{"compound": "bare TiN(100) versus amorphous SiO2 with 4.1 OH per nm²", "system": "initial uptake of bis(cyclopentadienyl)dihydridomolybdenum after the inhibitor butanethiol (100 Pa; a layer with a one-molecule gap in each cell wherever it stays), precursor at 10 Pa", "method": "transition-state theory on r2SCAN+rVV10 (no better than guessing on published processes)", "remark": "this method missed its lab check on sticking probabilities; first steps on ideal surfaces, not a film's selectivity; one patch of a glass that a learned potential made; the limits are for a further step that takes 1 s or no time; the slab has a lower form; this approach missed its lab check on selectivity; uptake on SiO2 may be too high; uptake on TiN(100) is rough", "lower limit of log10 of the uptake rate on TiN(100) over that on SiO2 (150 °C)": -42.0, "lower limit of log10 of the uptake rate on TiN(100) over that on SiO2 (250 °C)": -30.2, "lower limit of log10 of the uptake rate on TiN(100) over that on SiO2 (350 °C)": -23.6, "upper limit of log10 of the uptake rate on TiN(100) over that on SiO2 (150 °C)": -24.4, "upper limit of log10 of the uptake rate on TiN(100) over that on SiO2 (250 °C)": -19.8, "upper limit of log10 of the uptake rate on TiN(100) over that on SiO2 (350 °C)": -16.7}